Computed values

| Formula | Symmetry | System | Theory | Hole mass (harmonic mean over directions) [m_e] | Energy relative to the unstrained cell [meV/atom] | Mean in-plane stress, positive in tension [GPa] |
|---|---|---|---|---|---|---|
| CuSe<sub>2</sub>Y | P2<sub>1</sub>/c | biaxially strained by -3% in the (100) plane | PBEsol | 0.347 | 17.04 | -4.589 |